Calculated properties

BH3 on F-precovered Ir(111) (7.8 F/nm²), simulation cell of 1.03 nm² in the surface plane | rev-vdW-DF2 | nearest surface Ir distance from adsorbate B: 2.12 Å | nearest surface Ir distance from adsorbate H: 1.82 Å | longest intra-adsorbate B-H bond length: 1.34 Å